[r2SCAN+rVV10] tetragonal Pd3NiTe4 (I-42m): magnetic moment = 0.00 μB per atom
[PBE] potarite (HgPd) (P4/mmm): magnetic moment = 0.00 μB per atom
[r2SCAN] orthorhombic AuZr3O (Cmcm): magnetic moment = 0.00 μB per atom
[r2SCAN+rVV10] trigonal Sr2SeCl2 (P-3m1): magnetic moment = 0.00 μB per atom